First-principles data

## wurtzite gallium nitride [P6$_{3}$mc], N-site B, charge +4, B relaxed off the site, like an interstitial beside a vacancy
DFT-r2SCAN results
distance r(B–N) to the 3 nearest N atoms adjacent to B or to its site before relaxation: 1.49 Å
distance r(B–Ga) to the 3 nearest Ga atoms adjacent to B or to its site before relaxation: 2.27 Å
distance r(B–Ga) to the 4th–5th closest Ga (counting the neighbours of B and those of its starting position): 2.66 Å
B–Ga distance (6th nearest Ga among the neighbors of B and of its original site): 4.15 Å
B–Ga distance (7th nearest Ga among the neighbors of B and of its original site): 4.92 Å